Calculated properties

| Crystal | Space group | System | Functional | Remark | Result | experiment |
|---|---|---|---|---|---|---|
| Ag2Au | I4/mmm | on the lattice of Pd2Au | r2SCAN | - | density of states within about 0.2 eV of the Fermi level 0.257 states/eV per atom; mean Fermi velocity 12.52 10⁵ m/s | - |
| Y2Cu2Zn | Immm, No. 71 | using the Y2Pt2Zn cell parameters | HSE03 | - | theoretical band gap 0.0 eV | - |
| AgIn2AlF6 | Fm-3m, No. 225 | - | r2SCAN | - | mean electron mass 0.53 electron masses | - |
| Cd3Hg2Zn3S8 | P3m1 | -2% biaxial strain in the (0001) plane | Stillinger-Weber (force field) | - | volume 22 Å³ per atom | - |
| CdBeZn2S4 | R3m | - | PBEsol | doubtful | mean lattice thermal conductivity at 300 K 7.538 W/(m K); lattice thermal conductivity along the c axis at 300 K 4.646 W/(m K); mean lattice thermal conductivity at 300 K with a single isotope of each element 7.901 W/(m K) | - |
| fluorite-type strontium chloride | Fm-3m, No. 225 | biaxially strained by +2.4% in the (111) plane | HSE03 | - | theoretical smallest direct gap 6.586 eV | unstrained SrCl2 (Fm-3m): band gap 7.5 eV |
| RbICl | P-1, No. 2 | - | MACE-MPA-0 (machine-learned potential) | - | energy of formation -1.5 eV per atom | - |
| LaSbS2F2 | Pmn21 | +2.25% biaxial strain in the (001) plane | PBEsol | without LO-TO splitting | top optical phonon 365 cm⁻¹ | - |
| Hf5BN4 | I4/m, No. 87 | - | r2SCAN | - | density of states within about 0.2 eV of the Fermi level 0.243 states/eV per atom | - |
| AgCu | R-3m, No. 166 | using the PtCu cell parameters | HSE06 | - | density of states within about 0.2 eV of the Fermi level 0.224 states/eV per atom; mean Fermi velocity 15.25 10⁵ m/s | - |
| Hf2V3Co | R-3m | +2% uniaxial strain along [11-20] | r2SCAN | without LO-TO splitting | top optical phonon 327 cm⁻¹ | - |
| Ga3AlPAs3 | P3m1 | -2% biaxial strain in the (0001) plane | PBEsol | without LO-TO splitting | top optical phonon 385 cm⁻¹ | - |